| Compound | Symmetry | System | Method | Remark | Result | measured |
|---|---|---|---|---|---|---|
| pair of neutral Cl and Ta atoms in vacuum | - | lowest-lying state found, central collision (b = 0), energy in the centre-of-mass frame | scalar-relativistic ωB97M-V | not checked against measurements | distance of closest approach (at 300 eV) 0.823 Å; distance of closest approach (at 1000 eV) 0.586 Å; distance of closest approach (at 3000 eV) 0.4155 Å | - |
| GaN(10-10) surface, no adsorbates or surface termination groups | - | reaction MoO2Cl2 → MoO2Cl* + Cl* (dissociative adsorption), periodic surface cell, 0.99 nm² | transition-state theory on HSE06-D3(BJ)//r2SCAN+rVV10 | r2SCAN+rVV10 missed its lab check on barriers; a higher saddle may lie on the way; the saddle covers only a later part of the step; the saddle may be that of another motion | log10 of the rate constant of crossing the barrier in s⁻¹ (from the start of the path, 100 °C) 5.5; log10 of the rate constant of crossing the barrier in s⁻¹ (from the start of the path, 200 °C) 6.9; log10 of the rate constant of crossing the barrier in s⁻¹ (from the start of the path, 300 °C) 7.9; log10 of the rate constant of crossing the barrier in s⁻¹ (from the start of the path, 400 °C) 8.5 | - |
| the gas-phase dissociative electron attachment e⁻ + AlH2(OiPr) → AlH(OiPr) + H⁻ | - | - | CCSD(T)//ωB97X-D3(BJ) | not checked against measurements | thermochemical threshold energy at 0 K 2.88 eV | - |
| loss of OH from Si(O)H(OH) to give Si(O)H in the gas phase | - | - | PBE0-D3(BJ)//ωB97X-D3(BJ) | not checked against measurements | bond dissociation energy at 0 K 5.23 eV | - |
| 2×1-reconstructed Si(001), otherwise H-terminated | - | reaction CH3* + H* → CH4(g) (recombinative desorption) at the two atoms of one dimer (Ge-CH3 and Ge-H), periodic surface cell, 2.36 nm² | transition-state theory on RPBE//r2SCAN+rVV10 | r2SCAN+rVV10 missed its lab check on barriers | log10 of the rate constant of crossing the barrier in s⁻¹ (400 °C) -3.3; log10 of the rate constant of crossing the barrier in s⁻¹ (600 °C) 0.6; log10 of the rate constant of crossing the barrier in s⁻¹ (800 °C) 3.0; log10 of the rate constant of crossing the barrier in s⁻¹ (1000 °C) 4.7 | - |
| CH₃NCH₂ adsorbed on the N termination of epsilon-TaN(10-11) | - | - | rev-vdW-DF2 | this method missed its lab check | adsorption energy (negative if bound) -3.26 eV; formation energy (against CH4(g), NH3(g) and H2(g)) -0.15 eV | - |
| amorphous HfO₂ with 6.7 OH per 100 Å² of surface | - | trimethoxy(propyl)silane adsorbed, simulation cell cross-section 1.19 nm² | optB88-vdW//r2SCAN+rVV10 | not checked against measurements; one patch of a glass that a learned potential made | molecular adsorption energy (negative if bound) -1.58 eV | - |
| amorphous AlOF | - | ligand transfer F* + SiHCl(CH3)2 → Cl* + SiHF(CH3)2, which hands Cl to a top Al atom (originally bonded to 4 F and 2 O), 1.39 nm² cell | ωB97M-V//r2SCAN+rVV10 | not checked against measurements; one site of one small amorphous model; the starting site has a lower form | adsorption energy before reaction (negative if bound) -0.79 eV; reaction energy (from the separated reactants to the separated products) -0.10 eV; reaction energy (from the separated reactants to the adsorbed products, before desorption) -1.25 eV; desorption energy of the gaseous product 1.15 eV | - |
| clean (110) surface of molybdenum | - | F atom (bonded to C; F-C 1.38 Å; one of 3 alike) of intact adsorbed hexafluoroacetylacetone (enol), coverage 0.89 × 10¹⁴ cm⁻² | RPBE ΔSCF on r2SCAN+rVV10 geometries | its lab check passed, but had no case like this | core-level F 1s binding energy (from the Fermi level, calibrated to one measured line) 687.43 eV | - |
| a-Si₃N₄ with an areal density of 4.3 per nm² for NH₂ and 4.3 per nm² for NH | - | reaction N-H* + MoF6 → N-MoF5* + HF at a full inhibitor layer of acetic acid (bound by AcOH + NH2* → C2H3O2* + NH3; 4.3 per nm²), less one molecule per cell,, 10 Pa gas pressure, 1.16 nm² cell | transition-state theory on optB88-vdW//r2SCAN+rVV10 | not checked against measurements; its edge-sharing tetrahedra may be unusually reactive; one patch of a glass that a learned potential made; the slab has a lower form; with estimated vibrations | Arrhenius activation energy of the reaction from the adsorbed state (400 °C) 1.22 eV; log10 of the rate constant of the reaction from the adsorbed state in s⁻¹ (400 °C) 4.1; log10 of the reverse rate constant in s⁻¹ (400 °C) 2.4; Arrhenius activation energy of desorption of the gaseous product (400 °C) 0.38 eV; log10 of the rate constant of desorption of the gaseous product in s⁻¹ (400 °C) 12.6; log10 of the reaction probability per collision (400 °C) -7.5 | - |
| F_O defect in amorphous InGaZnO₄ with a low mass density of 5.24 g cm⁻³ | - | on a host O site, original nearest neighbours Ga (1.81 Å), Ga (1.86 Å) and Zn (2.00 Å) | HSE06 (relaxed in HSE06) | a learned potential made the glass; not checked against measurements; one site in one model | transition level below conduction band (+1/-1) -0.53 eV | - |
| silicon-I | - | substitutional Ag | r2SCAN with HSE06 band edges | less sure for a partly filled d or f shell | transition level above valence band (+1/0) 0.43 eV; transition level below conduction band (+1/0) 0.71 eV; transition level above valence band (0/-1) 0.85 eV; transition level below conduction band (0/-1) 0.30 eV | Si (Fd-3m): defect level above the valence band 0.32 eV (for Ag, donor), defect level below the conduction band 0.79 eV (for Ag, donor), defect level above the valence band 0.34 eV (for Ag, 300 K, acceptor), defect level below the conduction band 0.55 eV (for Ag, acceptor, substitutional, DLTS) |
| CsCl-type RuAl(110) / 4 atomic planes of Mo2N (fcc metal with ordered N in half of its octahedral holes)(001) / CsCl-type RuAl(110) junction | - | bottom/middle/top, surface cell ratio 7:5:7, ε_max = 1.2%, in-plane rotation of close-packed rows between adjacent crystals 9° (lower interface), 9° (upper interface) | RPBE | the same calculation in r2SCAN missed its lab check; an idealized interface | work of adhesion (between the Mo2N and the upper RuAl) 2.58 J/m² | - |
| bare RuAl(110) | - | surface Ru atom (bonded to H, 6 Al and 4 Ru, and to Si of the adsorbate; 0.1 Å above the adsorbate-free surface's top heavy atom; one of 2 alike) beside reacted trisilylamine (split into H4NSi3 (on Al and Ru) and 5 × H (on Ru)), coverage 1.00 per nm² | PBEsol ΔSCF on r2SCAN+rVV10 geometries | its lab check passed, but had no case like this; other products may be lower | core-level Ru 3d5/2 binding-energy shift (relative to the substrate's own line) 0.20 eV | - |
| an O vacancy with added S near the interface of amorphous HfO2 on amorphous In2O3 | - | 0.6 Å into the amorphous In2O3 from interface 1 | HSE06 | one site in one model; one charge is only metastable; the glass itself may hold the carrier; the passivant doesn't stay bonded at the defect; includes a wider rearrangement of the stack; this method missed its lab check | transition level above valence band of amorphous In2O3 (+4/+3) 2.85 eV | - |
| amorphous oxide with a metal composition of In:Ga:Zn = 1:1:2 | - | In atom (bonded to 6 O; 3.76 Å from the defect) at interstitial H (charge +1; as a hydroxyl; nearest metals Ga at 2.4 Å, Zn at 2.5 Å, Zn at 2.6 Å, Zn at 2.8 Å and Ga at 2.9 Å) | LAK on r2SCAN geometries | such values missed their lab check, which had only other elements; a learned potential made the glass | quadrupole coupling C_Q of ¹¹⁵In 161 MHz | - |
| initially bare α-quartz SiO2(0001), closed by siloxane bridges, after adsorbing 4.9 HBr per nm² | - | reaction HBr(g) → HBr(surface, split or whole), 1.44 nm² cell | RPBE//r2SCAN+rVV10 | not checked against measurements; a rebuilt layer, which a real surface needn't reach | mean reaction energy (from zero up to this coverage) -0.33 eV; mean reaction energy (from 3.5 per nm² up to this coverage) -0.07 eV | - |
| reaction Si3H8* + Cl* → SiH3SiH2SiH2* + HCl* on Ni/Si-terminated NiSi(010) (axes b < a < c) | - | - | r2SCAN+rVV10//rev-vdW-DF2 | not checked against measurements; an adsorbate has partly split | reaction energy (each species adsorbed separately) 1.08 eV | - |
| polar orthorhombic (Pca21) HfO₂ with Cr on 18.8% of the cation sites and compensating vacancies on 4.69% of the O sites | - | relaxed lattice parameters and positions (zero stress), one Hf₂₆Cr₆O₆₁ SQS, no configurational averaging | r2SCAN+rVV10 | - | density 9.475 g/cm³; effective polar phonon frequency 299 cm-1 | - |
| monoclinic HfO2(010) between Mo(110) electrodes with 5.6 more O per nm² | - | Mo atom (bonded to 10 Mo at 2.58 to 3.21 Å and 2 Hf at 3.18 to 3.65 Å; 2.0 Å from the defect's centre; in the electrode's outer plane) at an O vacancy (1.9 Å into the monoclinic HfO2(010) from the electrode's outer plane) in a stack | r2SCAN ΔSCF | atoms' shifts narrowly missed their lab check; one small model of the interface | core-level Mo 3d5/2 binding energy (from the Fermi level, calibrated to one measured line) 227.72 eV; core-level Mo 3d binding-energy shift (relative to the mean line inside the electrode without the defect) -0.42 eV | - |
| aqueous conversion of [Zr(NH3)(OH)2(H2O)5]²⁺ (dodecahedral, singlet) to [Zr(NH3)(OH)2(H2O)3]²⁺ (octahedral, singlet) | - | stoichiometry completed with H₂O(l) | LC-ωPBE-D3(BJ)/SMD//B3LYP-D4 with no outer waters | not checked against measurements | standard Gibbs energy change at 25 °C -28.4 kJ/mol | - |
| an isolated pair of neutral Co and Zr atoms | - | lowest electronic state found, relative to the separate atoms | scalar-relativistic Hartree-Fock | not checked against measurements | interaction energy (0.25 Å apart) 10959.9 eV; interaction energy (0.3 Å apart) 7147.0 eV; interaction energy (0.35 Å apart) 4756.6 eV; interaction energy (0.4 Å apart) 3317.2 eV; interaction energy (0.45 Å apart) 2375.7 eV; interaction energy (0.5 Å apart) 1731.1 eV | - |
| W(110) with 0.9×10¹⁴ F/cm² on its terrace | - | etch step *WO + *F → WOF(g) (the W is an adatom, and takes F from the terrace), 1.13 nm^2 surface supercell | rev-vdW-DF2//r2SCAN+rVV10 | not checked against measurements; the open-shell product is less sure | overall barrier (largest rise from any state to a later one, desorption included) 6.35 eV | - |
| amorphous InGaO_x (In/Ga = 1/1) | - | Ga atom (with a share of the trapped electrons; neighbours O at 1.84, 1.91 and 1.92 Å; nearest metal In at 2.62 Å; 1.52 Å from the defect) at an O vacancy (charge 0; the missing O was bonded to 2 In and 1 Ga; nearest metals Ga at 1.5 Å, In at 1.7 Å, In at 2.7 Å, Ga at 3.1 Å and Ga at 3.2 Å) | HSE06 ΔSCF on r2SCAN geometries | not checked against measurements; a learned potential made the glass | core-level Ga 2p binding-energy shift (relative to its element's mean in the defect-free film) -0.24 eV | - |
| layered h-Al₀.₆₇Sc₀.₃₃N (constrained flat) doped with 4.17 cat.% Be and with O on 4.17% of the anion sites | - | relaxed lattice parameters and positions (zero stress), one Al₃₀Sc₁₆Be₂N₄₆O₂ SQS, no configurational averaging | PBEsol | not checked against measurements | energy relative to the wurtzite phase 54.3 meV per formula unit | - |
| Ca and V co-doped wurtzite AlN (33.3% and 16.7% of cation sites, respectively) | - | relaxed lattice parameters and positions (zero stress), one Al₂₄Ca₁₆V₈N₄₈ SQS, no configurational averaging | r2SCAN | - | static permittivity perpendicular to c (at fixed strain) 14.06; static permittivity along c (at fixed strain) 14.37 | - |
| SiO2 on Si(110) (model 2) | - | Si dangling bond (backed by three Si, a centre of the Pb family) near the interface, 1.2 Å into the Si from interface 1, Fermi level at the VBM of Si, against H2 molecules | HISS | one site in one model; not checked against measurements | formation energy from the H-passivated site (charge +1) 1.01 eV; formation energy from the H-passivated site (charge 0) 1.16 eV; formation energy from the H-passivated site (charge -1) 2.47 eV | - |
| bare copper(111) | - | reaction 2 CH3S* → (CH3S)2 at a full inhibitor layer of methanethiol (bound by MeSH → CH3S* + ½ H2; 6.1 per nm²), simulation cell cross-section 1.48 nm² | transition-state theory on r2SCAN+rVV10 | this method missed its lab check on layers' densities and losses; with estimated vibrations | log10 of the net rate per site in s⁻¹, ignoring competing reactions (150 °C) -15.2; log10 of the net rate per site in s⁻¹, ignoring competing reactions (250 °C) -8.9; log10 of the net rate per site in s⁻¹, ignoring competing reactions (350 °C) -4.8; log10 of the net rate per site in s⁻¹, ignoring competing reactions (450 °C) -1.8 | - |
| zinc-blende aluminum arsenide | F-43m, #216 | Ge on the Al site, charge state +1 | r2SCAN | - | Bader charge of As (mean over 4 atoms 2.5 Å from the defect's centre) -1.51 e; Bader charge of Al (mean over 11 atoms 4.0 Å from the defect's centre) 2.01 e | - |
| gaseous InHFCl | - | name: chlorofluorohydridoindium | binary-encounter-Bethe (BEB) theory on Hartree-Fock orbitals with an ωB97M-V threshold | not checked against measurements | electron-impact ionization rate coefficient (Maxwellian electrons, kT = 2 eV) 9.4e-17 m³/s; electron-impact ionization rate coefficient (Maxwellian electrons, kT = 3 eV) 1e-15 m³/s; electron-impact ionization rate coefficient (Maxwellian electrons, kT = 5 eV) 8.1e-15 m³/s; electron-impact ionization rate coefficient (Maxwellian electrons, kT = 10 eV) 4.7e-14 m³/s | - |
| the gas-phase dissociation Se(OH)⁻ → Se⁻ + OH | - | - | ωB97M-V//ωB97X-D3(BJ) | not checked against measurements | dissociation energy at 0 K 2.55 eV | - |
| gas-phase dissociation SiMe(NMe2)2 → Si(NMe2)2 + CH3 | - | - | r2SCAN-D4//ωB97X-D3(BJ) | not checked against measurements | bond dissociation energy at 0 K 1.80 eV | - |